Relaxed structures from a DFT study of interstitial N in Zn2SnO4 (P4122)

They can include metastable forms and reference structures, such as a clean host or a free molecule. Learned potentials proposed many of the starting structures, and made any amorphous part.

A periodic cell (NO64Sn16Zn32, charge +2, atomic moments summing to 0.8 μB), relaxed in r2SCAN with forces of up to 0.23 eV/Å left:
113
Lattice="6.133 6.133 -8.6148 6.133 -6.133 -8.6148 -6.133 6.133 -8.6148" pbc="T T T"
Zn 4.809 6.141 -23.666
O 6.12 4.576 -23.626
O 4.546 3.213 -21.673
Sn 3.085 4.72 -21.553
O 4.609 6.06 -21.575
Zn 6.165 4.734 -21.531
O 7.753 3.191 -21.397
O 2.947 4.543 -19.48
O 6.242 4.497 -19.424
O 2.835 1.567 -19.323
O 9.076 1.571 -19.276
Sn 7.766 3.185 -19.341
O 2.944 7.711 -19.31
Zn 4.583 4.57 -18.319
O 1.624 0.061 -17.288
O 7.764 0.059 -17.261
O 1.629 2.938 -17.308
O 7.713 2.881 -17.312
O 1.584 6.199 -17.295
O 1.6 9.069 -17.318
O 4.649 0.085 -17.183
O 10.755 0.053 -17.173
Zn 0.06 1.368 -17.221
Sn 3.114 1.437 -17.248
Sn 9.285 1.434 -17.187
O 4.657 2.883 -17.172
O 4.576 6.182 -17.195
Zn 0.033 7.526 -17.239
Sn 3.086 7.57 -17.237
Zn 6.247 1.351 -16.99
Zn 1.581 4.592 -16.166
O 3.24 1.581 -15.174
O 3.211 7.713 -15.163
Zn 4.743 -0.009 -15.065
O -0.013 1.569 -15.137
O 6.102 1.562 -15.056
O 9.384 1.578 -15.135
Sn -1.374 3.073 -15.066
Sn 4.715 3.068 -15.072
Zn -1.346 6.125 -15.129
Zn 4.746 6.129 -15.099
O -0.044 7.714 -15.132
Sn -1.399 9.235 -15.128
O 3.222 -1.566 -14.998
O 6.089 -1.57 -15.021
O 9.363 -1.55 -15.013
O -0.015 4.584 -15.004
O 3.226 4.56 -15.006
O 6.086 4.569 -15.022
Zn 1.597 1.56 -13.999
Zn 7.746 1.553 -13.961
Zn 1.567 7.697 -14.005
O -1.608 6.053 -13.088
O 4.575 -2.915 -13.02
O 4.588 -0.039 -12.988
O -1.532 3.207 -13
O 4.571 3.213 -13.014
O 4.575 6.076 -12.986
Sn 3.103 -1.408 -12.938
Zn 6.143 -1.36 -12.936
O 1.587 -0.064 -12.858
O 7.714 -0.072 -12.869
Sn 3.088 4.686 -12.944
Zn 0.017 4.785 -12.903
Zn 6.147 4.771 -12.927
O 7.794 -2.991 -12.835
O 1.6 3.216 -12.841
O 7.71 3.203 -12.842
O 1.592 6.104 -12.787
Zn -2.413 7.703 -12.459
Zn -1.547 1.552 -11.847
Zn 4.608 1.57 -11.846
O -0.864 7.225 -11.051
O 2.996 4.529 -10.852
O -3.162 4.559 -10.877
O 3.035 -1.51 -10.845
O 6.21 -1.534 -10.85
Zn 1.392 0.028 -10.783
Zn 7.54 0.023 -10.773
Sn 1.455 3.037 -10.784
Sn 7.596 3.079 -10.765
O 0.145 4.608 -10.809
O 6.232 4.587 -10.845
O 6.17 -4.545 -10.699
Sn 7.541 -3.038 -10.749
O 0.069 1.56 -10.719
O 2.95 1.574 -10.696
O 6.217 1.584 -10.719
Zn 1.672 5.995 -10.69
N 0.185 7.504 -10.586
Zn 4.659 -1.528 -9.657
Zn -1.52 4.572 -9.704
Zn 4.652 4.572 -9.689
O 1.589 0.047 -8.684
O 1.593 2.921 -8.712
O 4.593 0.081 -8.551
Zn 0.006 1.363 -8.631
Sn 3.083 1.438 -8.629
O 4.577 2.93 -8.556
O 4.589 -3.19 -8.524
O -1.562 2.933 -8.545
Zn -4.546 4.579 -7.551
Zn 1.567 -1.543 -7.526
Zn 1.578 4.531 -7.52
O -0.078 1.557 -6.552
O 3.216 1.604 -6.546
Sn -1.431 3.07 -6.481
O 3.217 -1.618 -6.406
Zn 1.502 1.549 -5.471
Sn 3.068 -1.499 -4.34
O 1.631 -0.033 -4.274
Zn -1.523 1.566 -3.266
Zn 1.368 0.013 -2.15

A periodic cell (NO64Sn16Zn32, charge +3), relaxed in HSE06 with forces of up to 0.17 eV/Å left:
113
Lattice="6.133 6.133 -8.6148 6.133 -6.133 -8.6148 -6.133 6.133 -8.6148" pbc="T T T"
Zn 4.71 6.122 -23.678
O 6.037 4.552 -23.608
O 4.522 3.18 -21.616
Zn 6.135 4.754 -21.568
O 4.546 6.054 -21.565
O 7.767 3.189 -21.473
Zn 4.58 7.67 -20.439
O 2.95 4.496 -19.48
O 6.245 4.509 -19.527
Sn 7.618 3.027 -19.439
O 9.055 1.547 -19.29
O 2.922 1.558 -19.297
O 6.165 1.604 -19.326
O 2.945 7.729 -19.208
Zn 4.626 3.954 -18.704
O 7.729 2.941 -17.367
O 7.668 0.1 -17.277
O 1.581 2.903 -17.321
O 1.527 9.127 -17.302
O 4.537 0.025 -17.159
O 10.666 0.076 -17.158
Sn 3.002 1.343 -17.237
Zn 6.102 1.37 -17.226
Sn 9.184 1.433 -17.22
O 1.668 6.214 -17.237
Sn 2.953 7.73 -17.165
O 4.467 2.807 -17.113
O 4.732 6.059 -16.952
N 5.478 5.078 -16.872
Zn 1.532 4.544 -16.159
Zn 1.509 10.747 -16.099
O 5.853 4.821 -15.697
O 3.11 1.505 -15.156
O 9.303 1.595 -15.164
Zn 4.762 -0.006 -15.075
O -0.098 1.543 -15.124
O 6.024 1.668 -15.12
Sn -1.436 3.039 -15.057
Zn -1.373 6.118 -15.07
O -0.074 7.689 -15.137
O 3.201 7.745 -15.147
Sn -1.447 9.183 -15.057
O 3.201 -1.573 -14.973
O 9.338 -1.589 -14.982
O 6.083 -1.534 -15.02
Sn 4.502 2.946 -15.045
O -0.066 4.535 -15.013
O 3.238 4.56 -14.962
Zn 4.621 6.391 -14.723
Zn 1.477 1.517 -13.968
Zn 7.678 1.555 -13.988
Zn 1.494 7.684 -13.965
O 4.56 -2.911 -12.998
O 4.572 -0.05 -12.981
O -1.625 3.187 -13.004
O 4.606 3.265 -13.041
O -1.613 6.028 -12.988
Sn 3.073 -1.412 -12.904
Zn 6.144 -1.359 -12.885
Sn 9.185 -1.444 -12.936
Zn -0.035 4.731 -12.917
Sn 3.018 4.685 -12.887
O 1.549 6.052 -12.865
O 7.704 -2.932 -12.827
O 1.567 -0.073 -12.834
O 7.714 -0.058 -12.84
O 1.589 3.181 -12.83
O 7.647 3.218 -12.832
O 4.547 6.039 -12.85
Zn 6.066 4.729 -12.697
Zn -1.573 7.63 -11.89
Zn 4.604 1.531 -11.814
O -3.23 4.542 -10.869
O 2.918 4.539 -10.851
Sn 7.565 -3.088 -10.769
O 2.943 -1.593 -10.849
O 6.244 -1.559 -10.795
Zn 1.358 0.007 -10.766
Sn 1.443 3.062 -10.778
Sn 7.557 3.069 -10.764
O 0.063 4.545 -10.826
O 6.203 -4.573 -10.71
Zn 7.569 -0.005 -10.743
O 2.95 1.611 -10.686
O 6.227 1.555 -10.687
O 6.189 4.548 -10.734
Zn 1.348 6.126 -10.748
O 0.055 1.578 -10.637
Zn 4.617 -1.57 -9.708
Zn -1.566 4.587 -9.729
Zn 4.544 4.586 -9.637
O 1.583 0.146 -8.687
O 1.634 2.987 -8.708
O -4.624 6.168 -8.673
Zn 6.1 -4.749 -8.611
O 4.552 0.048 -8.562
Zn 6.111 1.356 -8.61
Sn 3.116 1.473 -8.635
O 4.518 -3.196 -8.509
Zn 0.132 1.66 -8.54
O -1.579 2.878 -8.498
O 4.573 2.929 -8.507
Zn 2.014 -1.536 -7.856
Zn 1.581 4.629 -7.527
O 3.199 1.579 -6.566
O -0.087 1.611 -6.497
O 3.222 -1.596 -6.374
Sn -1.426 3.147 -6.428
Zn 1.582 1.558 -5.369
Sn 3.025 -1.46 -4.32
O 1.486 -0.131 -4.316
Zn -1.561 1.616 -3.16
Zn 1.374 -0.008 -2.149

A periodic cell (NO64Sn16Zn32, charge +2, net moment 1 μB), relaxed in HSE06 with forces of up to 0.19 eV/Å left:
113
Lattice="6.133 6.133 -8.6148 6.133 -6.133 -8.6148 -6.133 6.133 -8.6148" pbc="T T T"
Zn 4.715 6.121 -23.678
O 6.04 4.549 -23.611
O 4.523 3.174 -21.618
Zn 6.146 4.749 -21.568
O 4.553 6.05 -21.566
O 7.769 3.192 -21.473
O 2.953 4.498 -19.468
O 6.247 4.501 -19.536
O 6.191 1.569 -19.352
Sn 7.616 3.023 -19.441
O 2.907 1.522 -19.298
O 9.065 1.547 -19.293
O 2.965 7.713 -19.211
Zn 4.624 4.051 -18.608
O 7.718 2.929 -17.372
O 7.681 0.081 -17.286
O 1.589 2.884 -17.316
O 1.564 9.085 -17.288
O 4.534 -0.02 -17.154
O 10.663 0.071 -17.159
Sn 3.013 1.315 -17.227
Zn 6.097 1.326 -17.246
Sn 9.179 1.436 -17.221
O 4.498 2.707 -17.166
O 1.65 6.203 -17.238
Zn 0.003 7.494 -17.213
Sn 3.011 7.667 -17.158
N 5.214 5.136 -16.973
O 4.739 6.352 -16.864
Zn 1.519 4.535 -16.158
Zn 1.523 10.711 -16.099
O 5.777 4.763 -15.79
O 3.147 1.536 -15.155
O 9.3 1.583 -15.164
O -0.102 1.55 -15.12
O 6.043 1.671 -15.121
Sn -1.459 3.044 -15.064
Sn 4.557 3.02 -15.125
Zn -1.392 6.119 -15.076
O -0.075 7.688 -15.127
O 3.212 7.768 -15.123
Sn -1.449 9.179 -15.056
O 9.335 -1.592 -14.972
O 3.198 -1.549 -14.959
O 6.085 -1.503 -15.004
Zn 4.765 0.034 -15.05
O -0.093 4.539 -15.02
O 3.189 4.552 -14.982
Zn 4.711 6.413 -14.739
Zn 1.503 1.526 -13.987
Zn 7.671 1.549 -13.981
Zn 1.517 7.69 -13.977
O 4.615 3.275 -13.083
O 4.566 -2.893 -12.99
O 4.574 -0.046 -12.963
O -1.631 3.186 -13.013
O -1.623 6.028 -12.991
Sn 3.075 -1.41 -12.895
Zn 6.145 -1.363 -12.876
Sn 9.194 -1.45 -12.92
Zn -0.037 4.733 -12.923
Sn 3.02 4.675 -12.924
O 1.553 6.048 -12.882
O 4.549 6.039 -12.872
O 7.715 -2.928 -12.804
O 1.572 -0.065 -12.839
O 7.721 -0.063 -12.83
O 1.587 3.181 -12.84
O 7.649 3.207 -12.814
Zn 6.06 4.708 -12.694
Zn -1.57 7.633 -11.873
Zn -1.54 1.54 -11.83
Zn 4.612 1.561 -11.836
O -3.223 4.534 -10.872
O 2.936 4.54 -10.874
Sn 7.575 -3.094 -10.752
O 2.943 -1.592 -10.845
O 6.242 -1.57 -10.783
Zn 1.347 -0.004 -10.756
Sn 1.454 3.062 -10.79
O 0.069 4.541 -10.838
Zn 1.371 6.113 -10.768
O 6.202 -4.58 -10.708
Zn 7.558 -0.008 -10.732
O 0.07 1.58 -10.664
O 2.966 1.617 -10.689
O 6.228 1.56 -10.692
Sn 7.585 3.051 -10.739
O 6.201 4.534 -10.729
Zn 4.602 -1.568 -9.693
Zn -1.554 4.553 -9.722
Zn 4.547 4.581 -9.642
O 1.594 0.145 -8.692
O 1.635 2.979 -8.717
O -4.627 6.15 -8.661
Zn 6.102 -4.755 -8.605
O 4.571 0.058 -8.562
Sn 3.122 1.467 -8.637
O 4.526 -3.21 -8.513
Zn 0.133 1.624 -8.521
O -1.58 2.912 -8.485
O 4.575 2.93 -8.504
Zn 1.79 -1.537 -7.761
Zn 1.575 4.613 -7.523
O 3.202 1.57 -6.563
O 3.167 -1.61 -6.384
O -0.044 1.685 -6.435
Sn -1.429 3.172 -6.43
Zn 1.6 1.568 -5.344
Sn 3.02 -1.469 -4.326
O 1.481 -0.141 -4.314
Zn -1.555 1.618 -3.176
Zn 1.372 -0.015 -2.149

A periodic cell (NO64Sn16Zn32, charge +1, net moment 2 μB), relaxed in HSE06 with forces of up to 0.46 eV/Å left:
113
Lattice="6.133 6.133 -8.6148 6.133 -6.133 -8.6148 -6.133 6.133 -8.6148" pbc="T T T"
Zn 4.807 6.131 -23.658
O 4.509 3.197 -21.694
O 4.601 6.028 -21.565
Zn 6.166 4.699 -21.514
O 7.774 3.198 -21.383
O 5.26 1.681 -19.532
O 2.95 4.516 -19.493
O 6.282 4.511 -19.409
O 2.775 1.541 -19.331
O 9.124 1.586 -19.257
Sn 7.791 3.174 -19.313
O 2.944 7.708 -19.302
N 6.405 1.496 -19.198
Zn 4.601 4.555 -18.323
O 1.62 0.068 -17.279
O 7.795 0.052 -17.254
Sn 3.114 1.44 -17.269
O 1.622 2.93 -17.328
O 7.79 2.919 -17.28
O 1.59 6.2 -17.289
O 1.6 9.065 -17.326
O 4.624 0.09 -17.196
O 10.76 0.052 -17.165
Zn 0.06 1.375 -17.211
Sn 9.291 1.425 -17.195
O 4.571 6.193 -17.203
Zn 0.032 7.524 -17.233
Sn 3.081 7.57 -17.243
O 4.601 2.91 -17.142
Zn 6.265 1.327 -17.011
Zn 1.58 4.574 -16.164
O 3.235 1.576 -15.192
O 3.208 7.723 -15.18
Zn 4.732 -0.004 -15.08
O -0.03 1.565 -15.12
O 6.086 1.571 -15.063
O 9.393 1.568 -15.147
Sn -1.385 3.062 -15.063
Sn 4.704 3.065 -15.082
Zn -1.345 6.115 -15.115
Zn 4.745 6.124 -15.101
O -0.057 7.716 -15.123
Sn -1.421 9.219 -15.125
O 3.219 -1.577 -14.995
O 9.36 -1.564 -15.001
O 3.222 4.548 -14.996
O -0.03 4.56 -15.013
O 6.074 4.559 -15.033
O -0.033 10.682 -15.005
Zn 1.596 1.546 -14.007
Zn 7.74 1.547 -13.983
Zn 1.566 7.692 -13.991
O -1.604 6.011 -13.064
O 4.57 -2.923 -13.035
O 4.585 -0.055 -12.992
O -1.551 3.187 -13.009
O 4.564 3.203 -13.026
O 4.575 6.059 -12.99
Sn 3.104 -1.42 -12.945
Zn 6.149 -1.372 -12.949
Sn 9.207 -1.435 -12.938
O 1.596 -0.082 -12.868
O 7.723 -0.078 -12.878
Sn 3.087 4.681 -12.944
Zn 0.024 4.775 -12.905
Zn 6.148 4.755 -12.939
O 7.744 -2.962 -12.847
O 1.611 3.199 -12.839
O 7.715 3.187 -12.837
O 1.609 6.072 -12.836
Zn -2.275 7.645 -12.358
Zn -1.539 1.539 -11.85
Zn 4.609 1.561 -11.848
O 3.05 -1.516 -10.861
O -3.174 4.535 -10.888
O 2.987 4.523 -10.87
Sn 7.536 -3.052 -10.769
O 6.223 -1.542 -10.841
Zn 1.395 0.028 -10.792
Zn 7.553 0.01 -10.776
Sn 1.461 3.05 -10.787
Sn 7.6 3.068 -10.767
O 0.131 4.58 -10.817
O 6.233 4.564 -10.843
O 6.168 -4.544 -10.706
O 0.087 1.571 -10.729
O 2.948 1.579 -10.683
O 6.228 1.579 -10.721
Zn 1.608 6.02 -10.719
Zn 4.663 -1.538 -9.654
Zn -1.527 4.586 -9.715
Zn 4.631 4.576 -9.696
O 1.594 0.063 -8.681
O 1.603 2.921 -8.722
O 4.588 0.082 -8.553
Zn 0.007 1.373 -8.639
Sn 3.083 1.435 -8.624
O 4.603 -3.199 -8.509
O -1.576 2.935 -8.544
O 4.567 2.928 -8.549
Zn 1.577 -1.538 -7.518
Zn 1.583 4.54 -7.525
Zn -4.559 4.581 -7.547
O -0.088 1.566 -6.553
O 3.208 1.598 -6.56
Sn -1.438 3.071 -6.486
O 3.222 -1.63 -6.388
O -0.061 4.56 -6.428
Zn 1.502 1.551 -5.457
Sn 3.062 -1.505 -4.337
O 1.62 -0.059 -4.292
Zn -1.528 1.555 -3.263
Zn 1.351 0.004 -2.157

A periodic cell (NO64Sn16Zn32, net moment 1 μB), relaxed in HSE06 with forces of up to 0.14 eV/Å left:
113
Lattice="6.133 6.133 -8.6148 6.133 -6.133 -8.6148 -6.133 6.133 -8.6148" pbc="T T T"
Zn 4.767 6.147 -23.699
O 6.074 4.578 -23.628
O 4.551 3.216 -21.63
O 4.52 6.054 -21.644
O 7.737 3.192 -21.452
Zn 6.123 4.783 -21.487
Zn 4.291 7.747 -20.708
O 2.947 4.559 -19.489
Sn 7.591 3.01 -19.402
O 6.234 4.47 -19.436
O 6.207 1.548 -19.333
O 2.936 1.59 -19.287
O 9.081 1.556 -19.289
O 2.877 7.707 -19.309
Zn 4.61 4.608 -18.312
O 1.577 0.082 -17.281
O 7.717 0.061 -17.272
O 1.594 2.942 -17.319
O 7.726 2.904 -17.33
O 1.581 6.22 -17.29
O 1.604 9.073 -17.331
O 4.556 0.063 -17.18
O 10.709 0.082 -17.17
Zn 0.015 1.4 -17.228
Sn 3.075 1.446 -17.225
Zn 6.131 1.371 -17.236
Sn 9.203 1.432 -17.222
Zn 0.025 7.535 -17.231
Sn 3.093 7.569 -17.244
O 4.554 2.928 -17.138
O 4.508 6.141 -17.055
Zn 1.575 4.6 -16.16
Zn 7.693 4.515 -16.12
O 3.199 1.582 -15.164
O 9.34 1.614 -15.171
O 3.199 7.742 -15.175
Zn 4.744 0.003 -15.079
O -0.073 1.603 -15.123
O 6.054 1.57 -15.132
Sn -1.433 3.113 -15.12
Sn 4.686 3.065 -15.081
O -0.061 4.595 -15.052
Zn -1.373 6.159 -15.083
O -0.065 7.729 -15.138
Sn -1.427 9.222 -15.071
O 3.202 -1.573 -14.993
O 3.203 4.543 -14.974
O 6.061 4.549 -15.01
Zn 4.7 6.124 -15.025
Zn 1.544 1.567 -13.972
Zn 7.672 1.562 -14.017
Zn 1.56 7.697 -14.015
O -1.618 3.293 -13.098
O 4.552 -2.923 -13.021
O 4.552 -0.072 -12.97
O 4.551 3.205 -13.014
O -1.577 6.098 -12.989
O 4.563 6.065 -12.959
Sn 9.181 -1.453 -12.94
Sn 3.063 -1.447 -12.94
Zn 6.125 -1.382 -12.924
O 7.701 -0.064 -12.887
O 1.61 3.246 -12.859
Sn 3.069 4.701 -12.926
Zn 6.132 4.744 -12.924
Zn 0 4.782 -12.931
O 1.587 6.081 -12.882
O 7.711 -2.927 -12.826
O 1.581 -0.069 -12.83
O 7.728 3.209 -12.837
Zn 4.566 1.559 -11.85
Zn -1.547 7.704 -11.842
N -0.166 1.9 -11.134
O 2.968 -1.63 -10.865
O -3.195 4.551 -10.882
O 2.957 4.554 -10.856
Sn 7.595 -3.05 -10.76
O 6.222 -1.561 -10.823
Zn 7.506 0.019 -10.777
Sn 1.465 3.127 -10.776
Sn 7.566 3.084 -10.772
O 0.091 4.639 -10.825
O 6.212 4.582 -10.822
Zn 1.403 6.147 -10.774
O 6.22 -4.541 -10.716
Zn 1.57 -0.145 -10.668
O 2.891 1.561 -10.666
O 6.186 1.598 -10.724
O -0.15 0.838 -10.349
Zn 4.611 -1.541 -9.688
Zn -1.54 4.571 -9.712
Zn 4.6 4.596 -9.686
O 1.549 2.886 -8.715
O 1.67 0.02 -8.577
O 4.591 0.095 -8.582
Sn 3.093 1.456 -8.603
O 4.553 -3.198 -8.547
O -1.56 2.91 -8.531
O 4.55 2.954 -8.523
Zn 0.077 1.255 -8.393
Zn -4.578 4.584 -7.545
Zn 1.546 4.564 -7.545
O 3.216 1.609 -6.549
Sn -1.451 3.076 -6.471
O 3.207 -1.544 -6.396
O -0.08 1.573 -6.439
O 3.19 4.537 -6.384
O -0.077 4.558 -6.417
Zn 1.581 1.568 -5.366
Sn 3.057 -1.398 -4.335
O 1.56 -0.056 -4.255
Zn -1.531 1.569 -3.232
Zn 1.397 0.015 -2.151

A periodic cell (NO64Sn16Zn32, charge -1), relaxed in HSE06:
113
Lattice="6.133 6.133 -8.6148 6.133 -6.133 -8.6148 -6.133 6.133 -8.6148" pbc="T T T"
Zn 4.717 6.148 -23.675
O 6.025 4.58 -23.619
O 4.496 3.231 -21.599
O 4.519 6.086 -21.566
Zn 6.115 4.786 -21.517
O 7.684 3.279 -21.424
Zn 4.559 7.702 -20.429
O 2.847 4.596 -19.476
O 6.153 4.643 -19.432
O 2.851 1.57 -19.297
O 9.066 1.594 -19.278
Sn 7.408 3.051 -19.314
O 2.908 7.736 -19.248
Zn 4.488 4.708 -18.31
O 5.351 2.405 -18.073
O 1.538 0.081 -17.259
O 1.478 2.938 -17.31
O 7.832 2.982 -17.305
O 1.549 6.227 -17.25
O 1.547 9.092 -17.298
O 10.689 0.081 -17.165
Sn 3.024 1.458 -17.216
Sn 9.219 1.478 -17.244
N 4.393 3.055 -17.206
Zn -0.025 7.531 -17.192
Sn 3.026 7.616 -17.174
O 4.454 -0.012 -17.112
O 4.538 6.285 -17.144
Zn 6.175 1.016 -17.047
Zn 1.533 4.585 -16.135
O 9.329 1.59 -15.166
O 6.052 1.523 -15.096
O -0.092 1.572 -15.089
O 3.182 1.572 -15.132
Sn 4.727 3.07 -15.135
Zn 4.735 6.144 -15.063
O -0.101 7.722 -15.089
O 3.162 7.752 -15.123
O 9.308 -1.571 -14.964
O 6.022 -1.548 -15.012
Zn 4.61 0.006 -14.994
Sn -1.443 3.074 -15.046
O 3.212 4.534 -15.013
O -0.09 4.571 -15.002
O 6.087 4.578 -15.006
Zn -1.402 6.143 -15.042
Sn -1.466 9.211 -15.032
O 3.165 -1.572 -14.927
Zn 1.545 1.549 -13.98
Zn 7.693 1.56 -13.986
Zn 1.485 7.716 -13.866
O 4.57 3.178 -13.05
O 4.529 -2.922 -12.983
O -1.6 3.206 -12.988
Sn 3.084 4.635 -12.961
O 1.617 5.975 -12.979
O 4.554 6.043 -12.974
O -1.614 6.065 -12.957
Zn 6.105 -1.37 -12.907
Sn 9.164 -1.425 -12.905
O 4.526 -0.076 -12.917
O 7.673 -0.054 -12.862
Zn 6.127 4.75 -12.923
Zn -0.015 4.806 -12.894
O 7.672 -2.912 -12.818
Sn 3.029 -1.447 -12.848
O 1.56 -0.042 -12.836
O 1.586 3.179 -12.813
O 7.709 3.198 -12.813
Zn 4.563 1.568 -11.831
Zn -1.564 7.712 -11.752
Zn 4.544 7.677 -11.843
O 0.304 7.577 -11.323
O 2.943 4.539 -10.879
Sn 7.521 -3.055 -10.754
O 2.864 -1.584 -10.808
O 6.156 -1.556 -10.8
Sn 1.431 3.075 -10.763
Sn 7.556 3.076 -10.751
O -3.224 4.549 -10.85
O 0.076 4.574 -10.8
O 6.188 4.564 -10.811
Zn 1.496 6.126 -10.836
O 6.169 -4.56 -10.722
Zn 1.373 0.008 -10.736
Zn 7.48 0.009 -10.74
O 0.054 1.597 -10.691
O 6.184 1.588 -10.693
O 2.926 1.605 -10.648
Zn 4.521 -1.554 -9.673
Zn -1.576 4.564 -9.694
Zn 4.568 4.59 -9.673
O 1.568 2.943 -8.694
O 1.642 6.15 -8.675
Zn 6.117 -4.73 -8.595
O 1.552 0.104 -8.635
Zn -0.019 1.428 -8.589
Sn 3.051 1.457 -8.591
O 4.578 -3.191 -8.494
O 4.538 0.084 -8.537
O 4.529 2.947 -8.488
O -1.614 2.958 -8.49
Zn 1.568 -1.538 -7.533
Zn 1.539 4.542 -7.492
Zn -4.599 4.604 -7.497
O -0.097 1.601 -6.482
O 3.173 1.606 -6.533
Sn -1.48 3.084 -6.427
O 3.199 -1.583 -6.348
Zn 1.528 1.563 -5.355
Sn 3.05 -1.438 -4.293
O 1.553 -0.073 -4.25
Zn 1.357 0.016 -2.147

A periodic cell (NO64Sn16Zn32, charge -3), relaxed in HSE06 with forces of up to 0.14 eV/Å left:
113
Lattice="6.133 6.133 -8.6148 6.133 -6.133 -8.6148 -6.133 6.133 -8.6148" pbc="T T T"
O 6.033 4.627 -23.672
Zn 4.69 6.24 -23.629
O 4.538 3.224 -21.658
O 4.531 6.051 -21.573
O 7.682 3.187 -21.48
Zn 6.107 4.779 -21.539
O 6.133 4.54 -19.451
O 2.911 4.646 -19.53
Sn 7.497 3.039 -19.413
O 2.905 1.561 -19.31
O 9.042 1.59 -19.284
O 2.952 7.762 -19.291
Zn 4.458 4.471 -18.257
O 2.364 3.287 -17.47
O 7.381 2.755 -17.408
O 1.576 0.159 -17.252
Zn 6.101 1.254 -17.277
Sn 3.144 1.461 -17.264
O 1.545 6.253 -17.315
O 1.61 9.101 -17.308
O 4.549 -0.006 -17.175
O 10.646 0.183 -17.208
Zn -0.01 1.369 -17.2
Sn 9.079 1.503 -17.195
O 4.558 6.178 -17.191
Sn 3.066 7.551 -17.237
O 4.754 2.815 -17.118
Zn 1.263 4.491 -16.338
Sn -1.315 3.226 -15.334
O 3.24 1.571 -15.18
O 9.36 1.585 -15.156
O 3.191 7.702 -15.181
O 6.08 1.498 -15.053
Sn 4.778 3.044 -15.085
O 6.181 4.516 -15.053
Zn 4.796 6.055 -15.105
O -0.077 7.777 -15.123
Sn -1.448 9.26 -15.101
O 9.31 -1.564 -14.991
Zn 4.722 -0.006 -15.049
O -0.108 1.569 -14.973
O 3.319 4.534 -14.977
Zn -1.401 6.219 -14.983
O -0.025 4.748 -14.834
Zn 1.569 1.551 -14.017
Zn 7.74 1.583 -14.001
Zn 1.542 7.651 -14
O -1.556 3.214 -13.059
O 4.509 -2.962 -13.027
Zn 6.148 -1.387 -12.964
O 4.525 -0.089 -12.98
O 4.612 3.183 -13.004
Sn 3.111 4.665 -12.958
Zn 6.185 4.749 -12.951
O 4.603 6.044 -12.966
Sn 3.046 -1.468 -12.905
Sn 9.166 -1.457 -12.921
O 1.568 -0.083 -12.882
O 7.711 -0.049 -12.926
Sn -3.007 4.674 -12.903
Zn -0.006 4.744 -12.869
O -1.564 6.092 -12.886
O 1.643 6.051 -12.857
O 7.707 -2.929 -12.778
O 1.654 3.173 -12.821
O 7.739 3.214 -12.801
Zn 4.601 1.534 -11.855
Zn -1.531 1.595 -11.922
Zn -1.614 7.724 -11.85
Zn 4.564 7.671 -11.834
O 6.188 -1.439 -10.971
O 2.864 -1.609 -10.885
O 2.962 4.532 -10.876
Zn 1.374 -0.059 -10.754
Zn 7.537 0.058 -10.827
Sn 1.482 3.035 -10.782
O 0.108 4.521 -10.807
O -3.176 4.553 -10.837
O 6.236 4.61 -10.786
Zn 1.434 6.122 -10.8
O 0.06 7.624 -10.849
O 0.093 1.556 -10.737
O 2.959 1.571 -10.669
O 6.215 1.624 -10.72
Sn 7.585 3.108 -10.747
Sn 7.454 -2.968 -10.588
Zn -1.531 4.525 -9.703
Zn 4.583 4.653 -9.692
Zn 4.691 -1.658 -9.558
O 1.588 0.055 -8.672
O 1.582 2.904 -8.715
O 1.576 6.131 -8.685
N 5.972 -2.83 -8.55
Zn 0.007 1.333 -8.624
Sn 3.073 1.431 -8.604
Zn 6.128 1.406 -8.614
O 4.585 0.135 -8.535
O -1.57 2.895 -8.518
O 4.53 2.986 -8.535
O 3.472 -2.696 -8.343
Zn 1.756 -1.691 -7.637
Zn 1.544 4.544 -7.537
Zn -4.584 4.629 -7.534
O -0.075 1.548 -6.503
O 3.186 1.651 -6.548
Sn -1.46 3.03 -6.454
O -2.941 4.531 -6.366
O -0.092 4.523 -6.419
O 3.268 -1.42 -6.272
Zn 1.547 1.569 -5.318
O 1.605 -0.089 -4.256
Zn 1.427 0.074 -2.205
O 0.106 1.567 -2.231
